rev-vdW-DF2 run on stack of two identically oriented 1H-WSe2 monolayers with no lateral offset, biaxial strain ε = +2%, site order: bottom to top, uppercase = anion (remark: not checked against measurements; sensitive to the choice of valence shells) finished: E − E(AbA BcB) = 79.12 meV per unit cell, interlayer separation measured between the facing planes of atoms = 3.797 Å
HSE06-D3(BJ) on r2SCAN+rVV10 geometries run on parallel bilayer of H-MoTe2 midway between AbA BcB and AbA CaC stacking, biaxial strain ε = -2%, site order: bottom to top, uppercase = anion (remark: not checked against measurements; sensitive to the layer spacing, which this method didn't relax) finished: E − E(AbA BcB) = 38.13 meV per unit cell
optB86b-vdW run on bilayer of WSSe (S-W-Se from the bottom) on WSe2 midway between AbA BcB and AbA CaC stacking, site order bottom to top, uppercase = anion, coherently strained layers (remark: not checked against measurements; sensitive to the choice of valence shells) finished: E − E(AbA BcB) = 19.42 meV per unit cell, interlayer separation measured between the facing planes of atoms = 3.226 Å
DFT (LDA) run on a bilayer of MoSSe (Se-Mo-S from the bottom) on WSe2 in AbA AbA stacking, sites lettered from the bottom, anions in capitals, strained to a common lattice (remark: not checked against measurements) finished: E − E(AbA BcB) = 67.42 meV per unit cell, interlayer separation measured between the facing planes of atoms = 3.817 Å, ΔV (top vacuum − bottom vacuum) = -722.4 mV
rev-vdW-DF2 in Quantum ESPRESSO on VASP's geometries run on bilayer of H-WSTe (Te-W-S from the bottom) on WSe2 midway between AbA BcB and AbA CaC stacking, site order bottom to top, uppercase = anion, coherently strained layers (remark: not checked against measurements; sensitive to the choice of valence shells) finished: E − E(AbA BcB) = 9.57 meV per unit cell
HSE06-D3(BJ) on r2SCAN+rVV10 geometries run on 2L MoSe2 (R-type, midpoint of the AbA BcB → AbA CaC path), biaxial strain ε = +4%, site order: bottom to top, uppercase = anion (remark: not checked against measurements; sensitive to the layer spacing, which this method didn't relax) finished: E − E(AbA BcB) = 33.62 meV per unit cell